First-principles data

* Y4As3Bi (Cmmm): LDA computed band gap 0.0 eV
* BaCaAl4O8 (Pm): HSE06 computed band gap 6.0 eV
* cubic copper sulfide CuS (F$\bar{4}$3m, cubic): WC computed band gap 0.0 eV
* tetragonal intermetallic MoCrIr$_{6}$ (P4/mmm, tetragonal): LDA computed band gap 0.0 eV
* rhombohedral barium nickel oxide Ba$_{6}$Ni$_{5}$O$_{15}$ (R32, rhombohedral): HSE06 computed band gap 2.5 eV
* trigonal barium copper aluminum fluoride BaCuAlF$_{6}$ (P312, trigonal), pressure: 1.5 GPa: DSH computed band gap 7.5 eV
* MnPd2In (Fm-3m), +3% biaxial strain in the (001) plane, other dimensions held: HISS computed band gap 0.0 eV
* ZrCoSi (Pnma), -1.5% biaxial strain in the (100) plane: HSE06 computed band gap 0.0 eV